{"formula": "C12H14Cl4N2O2U", "sg": "P-1, no. 2", "xc": "r2SCAN+rVV10", "Bader partial charge averaged over N sites [e]": -1.35, "Bader partial charge averaged over H sites [e]": 0.17, "Bader partial charge averaged over U sites [e]": 2.88, "Bader partial charge averaged over C sites [e]": 0.17, "Bader partial charge averaged over O sites [e]": -0.93, "Bader partial charge averaged over Cl sites [e]": -0.68}
{"formula": "LaMoF6", "sg": "C2/m, no. 12", "xc": "r2SCAN+U", "formation energy per atom [eV per atom]": -3.57}
{"formula": "Ca4AuIn3", "sg": "P4/mmm, no. 123", "xc": "r²SCAN", "ħω_p [eV]": 5.40, "root-mean-square Fermi velocity [×10⁵ m/s]": 7.98, "electrical resistivity times electron MFP [×10⁻¹⁶ Ω m²]": 14.8, "min. plasma freq. [eV]": 4.82, "Drude plasma energy (maximum over directions) [eV]": 5.66, "ρλ product along the best axis [×10⁻¹⁶ Ω m²]": 13.2}
{"formula": "HfZrRhZn", "sg": "P4mm, no. 99", "xc": "r²SCAN", "imaginary dielectric function ε2 (interband only) at 0.5 eV": 69, "imaginary dielectric function ε2 (interband only) at 0.75 eV": 44, "imaginary dielectric function ε2 (interband only) at 1 eV": 31, "imaginary dielectric function ε2 (interband only) at 1.25 eV": 31, "imaginary dielectric function ε2 (interband only) at 1.5 eV": 24, "imaginary dielectric function ε2 (interband only) at 2 eV": 21}
{"formula": "Mg3Pd4Pt3P2", "sg": "Cmmm, no. 65", "xc": "r²SCAN", "CIELAB lightness L*": 82, "CIELAB red-green coordinate a*": 2, "b* value": 4, "chroma (C*ab)": 4}
{"formula": "Ca2RhPtN", "sg": "P4/mmm, no. 123", "xc": "r²SCAN", "formation energy per atom [eV per atom]": -0.76}
{"formula": "Pt9AgZn2", "sg": "P4/mmm, no. 123", "xc": "r²SCAN", "imaginary dielectric function ε2 (interband only) at 0.5 eV": 108, "imaginary dielectric function ε2 (interband only) at 0.75 eV": 69, "imaginary dielectric function ε2 (interband only) at 1 eV": 64, "imaginary dielectric function ε2 (interband only) at 1.25 eV": 36, "imaginary dielectric function ε2 (interband only) at 1.5 eV": 31, "imaginary dielectric function ε2 (interband only) at 2 eV": 21}
{"formula": "K2TeF7", "sg": "C2/c, no. 15", "xc": "r²SCAN", "hole mass along the b-axis [mₑ]": 6.0, "effective hole mass along a direction 2° from the a axis [mₑ]": 23}
{"formula": "ScPd9In2", "sg": "P4/mmm, no. 123", "xc": "r²SCAN", "remark": "metallic, and in good metals electrons carry most of the heat", "B/G": 3.36, "speed of sound (longitudinal) [km s⁻¹]": 4.56, "shear-wave speed cs [km s⁻¹]": 2.11, "mean sound speed [km s⁻¹]": 2.37, "Debye temperature [K]": 281, "κph,min [W/m·K]": 0.77}
{"formula": "V3O5F", "sg": "Pmn21", "xc": "r2SCAN+U", "m*h,∥c [mₑ]": 3.9, "a-axis hole mass mh,a [mₑ]": 4.7, "hole mass along the b-axis [mₑ]": 5.5}
{"formula": "BaCaGa2Si2", "sg": "P63/mmc, no. 194", "xc": "r²SCAN", "second-order elastic constant C11 [GPa]": 135, "second-order elastic constant C12 [GPa]": 35.2, "second-order elastic constant C13 [GPa]": 29.3, "second-order elastic constant C33 [GPa]": 76.9, "second-order elastic constant C44 [GPa]": 43.4}
{"formula": "FrAgS", "sg": "Cmcm, no. 63", "xc": "HSE", "calculated band-gap energy [eV]": 2.72}